Within r2SCAN+rVV10, a surface Al atom (bonded to 9 Al, and to 2 O of the adsorbate; 0.1 Å above the adsorbate-free surface's top heavy atom) beside the adsorbed product of the step O2 → O* + O* (O2 dissociates at its O-O bond) on bare Al(111) (coverage 0.91 per nm²) (remark: the product may have lower forms) is found to have a shortest bond length Al-Al of 2.77 Å, a longest bond length Al-Al of 3.02 Å and a bond length Al-O (to the adsorbate) of 1.82 Å.